First-principles data

At the DFT (LDA) level, MgHfP2 (R-3m) shows a density of electronic states g(E) within roughly 0.4 eV on either side of the Fermi level of 0.196 states/eV per atom.